Simulation summary

formula; symmetry; system; theory; remark; result
amorphous indium gallium oxide with an atomic In:Ga ratio of 1:2; -; "Ga atom (bonded to 4 O; 2.33 Å from the defect) at interstitial H (charge -1; as H on metal; nearest metals In at 1.8 Å, Ga at 2.3 Å, Ga at 2.5 Å, In at 3.0 Å and In at 3.1 Å)"; HSE06 on r2SCAN geometries; "such values missed their lab check; a learned potential made the glass; usually not the lowest form at this charge"; ⁷¹Ga QCC (C_Q) 15.0 MHz
amorphous indium zinc oxide with an atomic In:Zn ratio of 2:1; -; "In atom (bonded to 6 O; to 5 O without the defect; 2.56 Å from the defect) at interstitial H (charge +1; as a hydroxyl; nearest metals In at 2.6 Å, Zn at 2.6 Å, In at 2.7 Å, In at 2.7 Å and In at 3.0 Å)"; HSE06 on r2SCAN geometries; "such values missed their lab check, which had only other elements; a learned potential made the glass; includes a lasting rearrangement of the glass"; quadrupole coupling constant C_Q of ¹¹⁵In 171 MHz
gaseous SiH2(SiMe3); -; name: dihydrido(trimethylsilyl)silicon; binary-encounter-Bethe (BEB) theory on G0W0 levels//ωB97X-D3(BJ); not checked against measurements; "total EI cross section (50 eV) 17.7 Å²; total EI cross section (70 eV) 18.0 Å²; total EI cross section (100 eV) 16.9 Å²; total EI cross section (200 eV) 12.7 Å²; total EI cross section (500 eV) 7.16 Å²; total EI cross section (1000 eV) 4.27 Å²"
gaseous Co(NH2)(cod); -; name: amido(1,5-cyclooctadiene)cobalt; G0W0@ωB97X-D3(BJ)//ωB97X-D3(BJ); not checked against measurements; "electron binding energy of occupied level 25, numbered downward from the highest with degenerate levels taken together 14.3 eV; electron binding energy of occupied level 26, numbered downward from the highest with degenerate levels taken together 14.3 eV; electron binding energy of occupied level 27, numbered downward from the highest with degenerate levels taken together 14.5 eV; electron binding energy of occupied level 28, numbered downward from the highest with degenerate levels taken together 15.0 eV; electron binding energy of occupied level 29, numbered downward from the highest with degenerate levels taken together 15.6 eV; electron binding energy of occupied level 30, numbered downward from the highest with degenerate levels taken together 16.6 eV"
a single Ti adatom on Zr(0001); -; -; DFT (PBEsol); -; "shortest adatom–Zr bond length at the global-minimum site 2.52 Å; adatom height at the lowest-energy site, relative to the outermost atom of the clean surface 1.92 Å; size of the adatom's Hirshfeld spin moment at its lowest-energy binding site 1.33 μB"
Al(CH3)2Cl on Al/Ni-terminated NiAl(110) with 2.4 dmap nm⁻² preadsorbed; -; 1.64 nm² cell, dmap: 1-dimethylamino-2-propoxide; rev-vdW-DF2; the layer has a lower arrangement that the search missed; "nearest-neighbour Al_ads–Ni_surf distance 2.48 Å; d_min(Al_ads-Al_surf) 3.08 Å; nearest-neighbour Cl_ads–Al_surf distance 2.42 Å; longest aluminum-carbon bond length in the adsorbate 2.02 Å; Al-Cl bond length of the adsorbed species 2.39 Å"
amorphous In-Ga-Zn oxide (In:Ga:Zn = 2:3:1); -; "Ga atom (bonded to 5 O; 3.95 Å from the defect) at an O vacancy (charge +2; the missing O was bonded to 1 In, 1 Ga and 1 Zn; nearest metals Zn at 2.3 Å, In at 2.4 Å, Ga at 2.6 Å, In at 3.0 Å and In at 3.2 Å)"; LAK on r2SCAN geometries; "such values missed their lab check; a learned potential made the glass; includes a lasting rearrangement of the glass"; ⁷¹Ga QCC (C_Q) -26.5 MHz
amorphous gallium zinc oxide with an atomic Ga:Zn ratio of 1:1; -; Ga atom (bonded to 5 O at 1.88 to 2.08 Å), defect-free, quenched sample 6; HSE06 on r2SCAN geometries; "such values missed their lab check; a learned potential made the glass"; ⁷¹Ga QCC (C_Q) -13.2 MHz
Nb; Im-3m, No. 229; Nb-site Sc impurity at the edge dislocation (b = 1/2⟨111⟩), Burgers vector 1/2⟨111⟩, line along ⟨112⟩, glide plane (110), one defect per 8.0 Å of line; DFT (PBEsol); the same calculation in r2SCAN missed its lab check in other metals; binding energy to the dislocation (positive = attractive) 0.63 eV
aqueous conversion of [Ba(OH)(H2O)7]⁺ (dodecahedral, singlet) to [Ba(OH)(H2O)6]⁺ (pentagonal bipyramidal, singlet); -; balanced by liquid water; PBE0-D3(BJ)/SMD//B3LYP-D4 with no outer waters; not checked against measurements; standard free energy change ΔG° at 25 °C 10.6 kJ mol⁻¹
HfZrO4; Pc, No. 7; V_O–Sc_Hf complex, an ordered alloy, in its lowest form at each charge; r2SCAN meta-GGA; "its two charges lie on unlike sites or axes; not checked against measurements"; "(0/-1) CTL above the VBM 3.49 eV; ∂(ε(0/-1) − E_VBM)/∂P -6 meV/GPa; pressure coefficient of the energy separation from the (0/-1) level up to the CBM 19 meV/GPa"
Pd_2/β-Si3N4(10-10) with surface NH2 and NH densities of 4.5 and 4.5 nm⁻², respectively; -; lowest form found, unreacted with the surface; rev-vdW-DF2; the same calculation in r2SCAN+rVV10 missed its lab check; "energy per atom relative to the bulk metal 2.12 eV; E_b = (E_slab + n E_atom − E_cluster/slab)/n 1.90 eV"
zinc-blende GaAs; -; Si_As–Si_As complex, charge 0, atom: Si with 4 Ga at 2.38 to 2.45 Å, part of the defect; r2SCAN meta-GGA; the ground state's spin is unsure; QTAIM atomic charge of Si in the ground state -0.11 e
bare Co(0001); -; "surface Co atom (bonded to 9 Co, and to Cl of the adsorbate; 0.1 Å above the adsorbate-free surface's top heavy atom; one of 6 alike) beside the adsorbed product of the step TiCl3* → TiCl2* + Cl* (earlier: TiCl4 dissociates at its bond to Cl), coverage 1.19 per nm²"; r2SCAN ΔSCF on r2SCAN+rVV10 geometries; "its lab check passed, but had no case like this; its calibration, in a metal, may not carry over; the product may have lower forms; about the mean of a spin-split line"; Co 2p3/2 binding energy (referenced to the Fermi level, calibrated to one measured line) 778.30 eV
amorphous Ga-Zn oxide (Ga:Zn = 1:5); -; O atom (bonded to 2 Ga and 1 Zn at 1.84 to 2.08 Å), defect-free, quenched sample 4; r2SCAN meta-GGA; "such values missed their lab check; a learned potential made the glass"; "¹⁷O quadrupolar coupling constant C_Q -3.52 MHz; EFG asymmetry parameter η 0.59"
the reaction HCOOH* → HCO* + OH* on Ru(10-15) precovered with 5.9 C2H5 per nm²; -; 1.35 nm² cell; rev-vdW-DF2; "this method missed its lab check on clean surfaces' barriers; the layer has a lower arrangement that the search missed; the barrier may be too high, as the path starts above the reactants' lowest state; the layer rearranges into a higher form than its reference, and a lower one may exist; the search may have missed a lower arrangement of the layer"; E_TS(covered) − E_TS(clean), both relative to the gas phase 1.09 eV
a-In–Ga–Zn–O with cation ratio In:Ga:Zn = 2:1:3; -; "O atom (bonded to 1 Ga and 3 Zn; 3.28 Å from the defect) at an O vacancy (charge 0; the missing O was bonded to 3 In; nearest metals In at 1.9 Å, In at 2.0 Å, In at 2.6 Å, Ga at 2.7 Å and Ga at 3.2 Å)"; LAK on r2SCAN geometries; "such values missed their lab check; a learned potential made the glass; the sign means little, as η is near 1"; ¹⁷O quadrupolar coupling constant C_Q 1.33 MHz
monoclinic Ga2O3; -; Ta_Ga, charge +1, spin 1/2, on the Ga site with 6 O at a mean 2.00 Å, about Cs symmetry, nucleus: O with 4 Ga at 1.87 to 2.09 Å, 3.66 Å from the atom with the most spin, mean of 2 alike; HSE06 hybrid DFT; sensitive to the k-mesh; "isotropic part of the ¹⁷O hyperfine tensor -5.52 MHz; electron–nuclear dipolar coupling constant T for ¹⁷O (A∥ = A_iso + 2T) -0.64 MHz; electric quadrupole interaction constant eQV_zz/h of O-17 -2.41 MHz; EFG asymmetry parameter η 0.29; Voronoi atomic spin population ρ 0.004 electrons; local s-channel spin population (PAW-sphere projection) 0.001 electrons"
the reaction Hf(N(CH3)2)3(Cp)* + H* → Hf(N(CH3)2)2(Cp)* + HN(CH3)2* on Si-terminated HfSi(210) (axes b < c < a); -; -; rev-vdW-DF2; this method puts whole depositions too far uphill; reaction energy for separately adsorbed reactants and products -1.95 eV
clean adatom-covered Ge(111)-(2×2) surface; -; "reaction BCl3(g) → BCl2* + Cl* (dissociative adsorption; BCl2 goes to the Ge rest atom and Cl to the Ge adatom) at an adatom and the nearest rest atom (bare Ge and bare Ge), 1.66 nm² cell"; transition-state theory on HSE06-D3(BJ)//r2SCAN+rVV10; r2SCAN+rVV10 missed its lab check on barriers; "log10 of the rate constant in s⁻¹ from the adsorbed state at 300 °C 8.9; log10 of the rate constant in s⁻¹ from the adsorbed state at 400 °C 9.5; log10 of the rate constant in s⁻¹ from the adsorbed state at 500 °C 9.9"
TiTaN2; I4_1/amd, No. 141; interstitial Zn (Zn_i) diffusion, an ordered alloy; r2SCAN meta-GGA; -; "Bader charge on Zn in the most stable configuration 0.86 e; m_Zn, lowest-energy state 0 μB; ground-state relaxation volume 20.7 Å³; shortest Zn-N distance in the lowest-energy state 1.87 Å; shortest Zn-Ti distance in the lowest-energy state 2.26 Å; shortest Zn-Ta distance in the lowest-energy state 2.42 Å"
interfacial diffusion of N at the Mo(110)/β-Si3N4(0001) coincidence interface; -; matched at 15:2 surface cells, rotated by 19.5°, Si3N4 strained by 3.6% and 1.5%; RPBE; "the same calculation in r2SCAN missed its lab check; an idealized interface"; "activation energy for diffusion along [-111] (including any defect formation energy) 2.47 eV; activation energy for diffusion along [1-12] (including any defect formation energy) 2.17 eV; change in diffusion activation energy from bulk to boundary (direction of lowest activation energy) 1.48 eV; Q_gb,min − Q_bulk + E_seg -0.42 eV"
InAl3As4; P-43m, No. 215; Ti_In, an ordered alloy; r2SCAN with HSE06 band edges; this method missed its lab check on levels; "zero-phonon line for electron capture in charge state +1 1.23 eV; Franck–Condon shift for electron capture at charge +1 0.14 eV; mean phonon energy ħω for electron capture at q = +1 36 meV; lower-bound Huang-Rhys factor for capture of an electron by the defect with charge +1 3.8; classical activation energy for non-radiative electron capture by a centre of charge +1 2.18 eV; emission bandwidth at 300 K for electron capture by a center of charge +1 0.21 eV"
bixbyite In2O3; Ia-3, No. 206; Mo_In–C_O complex, in its lowest form at each charge; DD-r2SCAN; not checked against measurements; "ΔV_rel (q = +3, E_F = E_V) 4.8 Å³; relaxation volume ΔV_rel of the +3 charge state, Fermi energy at the conduction band edge 21.8 Å³; (dE_f/dε_∥)_min over orientations, (001) biaxial strain, tension positive, q = +3, E_F = E_VBM -115 meV/%; upper bound over defect orientations of the formation energy change per unit tensile biaxial strain in the (001) plane, charge +3, Fermi level at VBM 28 meV/%; strain sensitivity of the defect formation energy under [110] uniaxial tensile stress, signed minimum over orientations (q = +3, Fermi level at VBM) -68 meV/%; strain coefficient of the formation energy (tension positive) for uniaxial loading along [110] with free lateral relaxation, most positive over orientations, charge +3, Fermi level at E_V 22 meV/%"
α-AlF3(01-12), six-coordinated site; -; reaction Al* + F* + CH3SH(g) → Al(SCH3)* + HF(g) at a top Al atom (originally bonded to 6 F), 1.92 nm² cell; r2SCAN+rVV10; not checked against measurements; reaction energy ΔE for taking up the ligand 0.79 eV
4H-SiC; -; Au_i, 4H polytype, charge 0, spin 1/2, about C1 symmetry, nucleus: Si with 4 C at 1.81 to 1.90 Å, 2.69 Å from the atom with the most spin; DD-PBE0 on HSE06 geometries; this charge is never the stable one; Voronoi atomic spin population ρ 0.043 electrons
single interstitial Ru atom in a-As2Se3; -; charge +1, Fermi level at mid-gap, mean over cells' lowest sites; PBEsol on r2SCAN geometries; "not checked against measurements; a learned potential made the glass; the guest binds to a flaw of the glass in some cells"; "solution energy with bulk ruthenium as the reference state 0.08 eV; solution energy with a gas-phase Ru atom as reference -7.69 eV"
w-AlN; -; V_N–Ca_Al complex, net spin 0 μB at charge 0 and 1 μB at charge -1; DD-r2SCAN + one-dimensional multiphonon theory with HSE06 coupling; "from an extrapolated curve; such values missed their lab check badly, and real capture can be far faster"; electron capture cross-section σ_n at 300 K via direct multiphonon emission, defect charge q = 0 before capture 3.1e-17 cm²
ZnEt2 adsorbed on bare amorphous HfO2; -; coverage 0.84 per nm², reacted: split into ZnC2H5 (on O) and C2H5 (on Hf), 1 Zn-C bond opened; HSE06-D3//r2SCAN+rVV10; "not checked against measurements; one small patch, and a learned potential made the glass; other products may be lower"; reactive adsorption energy relative to the gas-phase molecule (negative = exothermic) -2.32 eV
reactant complex of the gas-phase ligand exchange Ru(EtCp)(dmpd) + AlCl3 → Ru(EtCp)Cl + Al(dmpd)Cl2; -; "singlet; dmpd: 2,4-dimethylpentadienyl"; ωB97X-D3(BJ); -; "r_Al–C (bond formed during the reaction) 2.64 Å; aluminum-carbon bond order from Mayer analysis for the bond that the reaction forms 0.28"
ZrF(ads) → Zr(ads) + F(ads) on Si-terminated ZrSi2(021) in the c < a < b axis setting; -; -; RPBE//rev-vdW-DF2; this method puts whole depositions too far uphill; reaction energy for separately adsorbed reactants and products 1.07 eV
the reaction CF3CHO* → CF3CO* + H* on Rh(100); -; -; optB88-vdW//rev-vdW-DF2; not checked against measurements; reaction energy for separately adsorbed reactants and products -0.63 eV